Computed values

Zn2B2SiO7 (P-421m) | DD-r²SCANH | calculated bandgap 6.87 eV
Ge2Bi2Te5 (Cm), +0.8% biaxial strain in the (100) plane | r2SCAN | calculated bandgap 0.26 eV